DFT results

Within r2SCAN+rVV10, monoclinic Ti2CrTe6 (C2/m) is found to have an elastic constant (C44) of 20.4 GPa, an elastic constant (C55) of 12.7 GPa, an elastic constant (C66) of 22.1 GPa, an elastic constant (C15) of 4.4 GPa, an elastic constant (C25) of 2.7 GPa and an elastic constant (C35) of 8.8 GPa.